Computed values

Within DFT-LDA, the copper cobalt tin selenide CuCoSnSe₄ in No. 74 is found to have a density of states within about 0.4 eV of the Fermi level of 0.444 states/eV per atom. Within r2SCAN meta-GGA, Ti₂Al₅ intermetallic in No. 166 is found to have a volume of 16.4 Å³ per atom. Nb2Ti3Si4 in P21/c was studied in r2SCAN meta-GGA, where its volume equals 15.1 Å³ per atom. Within TASK, Sc₂S₂Te in No. 71 (+1.5% biaxial strain in the (001) plane) is found to have a computed band gap of 1.71 eV. Within GFN1-xTB (tight binding), NbW₂S₅Te in No. 8 (-1% biaxial strain in the (010) plane) is found to have a density of states within about 0.2 eV of the Fermi level of 0.728 states/eV per atom, an energy relative to the unstrained cell of 1.387 meV/atom and a mean in-plane stress, positive in tension of -1.328 GPa. Within HSE06 hybrid DFT, hexagonal ZnTiO₃ (-1% uniaxial strain along [0001]) is found to have a computed smallest direct gap of 4.871 eV, a hole mass (harmonic mean over directions) of 1.355 m_e, an energy relative to the unstrained cell of 0.774 meV/atom and a uniaxial stress, positive in tension of -2.308 GPa. As measured, unstrained ZnTiO3 (R-3) has a band gap of 3.1 eV. W₂MnPtNi₂ intermetallic in No. 99 was studied in LAK (remark: not the ground state), where its magnetic moment equals 0.73 μB per atom. Within PET-MAD-S 1.6 (machine-learned potential), PdPt2AgO6 in Cmmm (+1.6% biaxial strain in the (001) plane) is found to have an energy relative to the unstrained cell of 6.343 meV/atom and a mean in-plane stress, positive in tension of 5.296 GPa.